L12 CuPt3 / LDA / calculated energy band gap: 0.00 eV
SnGe2SiO8 [Pmmm], +2% uniaxial strain along [010] / HSE06@PBE / calculated energy band gap: 2.85 eV